Q: What does r2SCAN+rVV10 give for CoNiFe6 (Cmmm, #65) (+4.5% shear, axes [010] and [100])?
A: The magnetization M is 2.34 μB/atom.

Task: estimate the HSE result for 1T-platinum(IV) selenide.
Answer: theoretical band gap Eg 0.00 eV
In the lab, PtSe2 (1T, P-3m1) shows a band gap of 0.62 eV (film, bilayer, scanning tunneling spectroscopy).

Task: estimate the SevenNet-0 (machine-learned potential) result for Au2Cr2O7 (C2/m, #12) (remark: doubtful: it relaxed to a cell whose proportions differ from the given one's by over 8%).
Answer: Voigt–Reuss–Hill shear modulus 13.79 GPa, VRH Young's modulus 35.30 GPa, ν_VRH 0.280, polycrystalline longitudinal elastic wave velocity vl 2.797 km/s, polycrystalline transverse sound velocity 1.546 km/s and Debye temperature from elastic constants 203.7 K

Q: What does HSE give for In4NAs3 (P3m1) (+3% uniaxial strain along [0001], other dimensions held)?
A: The density of electronic states g(E) within roughly 0.2 eV on either side of the Fermi level is 0.070 states/eV per atom, the strain energy is 8.827 meV/atom and the uniaxial tensile stress (negative in compression) is 3.674 GPa.

Q: What does GGA-PBEsol give for Pb3CdSe4 (P4/mmm, #123) (biaxial ε∥ = +1%, (100) plane)?
A: The strain energy is 1.530 meV/atom and the mean in-plane stress σ∥ (positive = tensile) is 0.954 GPa.

Q: What does r²SCAN give for Ta8W (I4/mmm, #139)?
A: The volume is 17.8 A^3/atom.

Q: What does HISS give for Fe5Pd (P-3m1)?
A: The maximum atom-resolved spin moment is 3.303 μB.

Q: What does GGA-PBEsol give for Ir3Pb4 (R-3m)?
A: The heat of formation is 0.26 eV per atom.

Q: What does OFR2 give for Au3InBi (P3m1, #156)?
A: The theoretical band gap Eg is 0.00 eV.

Task: estimate the TM result for PdAuAl2 (P4/mmm, #123).
Answer: volume 14.9 A^3/atom

Q: What does r²SCAN give for 36H-carborundum (+4.5% uniaxial deformation along [0001])?
A: The electron band mass is 0.57 mₑ.
Measurements on unstrained SiC (6H, P63mc) find an electron mass of 0.69 m_e.

Q: What does r²SCAN give for AuCu2GeTe4 (P1, #1)?
A: The density of electronic states g(E) within roughly 0.4 eV on either side of the Fermi level is 0.408 states/eV per atom and the ΔE vs. I-42m order is 3.180 meV/atom.